Simulation summary

crystal & symmetry & theory & remark & heat of formation [eV per atom] \\
\hline
TaAu$_3$ & P$\bar{6}$m2 & HSE06 hybrid DFT & doubtful: it includes the strain energy of another functional's geometry & 0.0 \\